Computed values

r2SCAN run on ZnS (zinc monosulfide) (space group F4̄3m), under uniaxial tension along [100], all other stress components relaxed (remark: past the first instability in r2SCAN) finished: shortest interatomic distance d(Zn–S) at the highest stress for pairs that were neighbours before straining = 2.67 Å, largest separation of initially neighbouring zinc and sulfur atoms at the highest stress reached = 2.67 Å